{"compound": "rock-salt praseodymium nitride", "space_group": "Fm-3m", "system": "(100) face", "method": "r2SCAN meta-GGA", "work function Φ [eV]": 3.04}